Computed values

We ran HSEsol on orthorhombic Mg₂CrSeO₈ [Amm2] and found that its calculated smallest direct gap is 3.825 eV.

When TeMoN3F3 [Cm] is calculated with MS2 (remark: doubtful), the electron effective mass is 1.95 electron masses.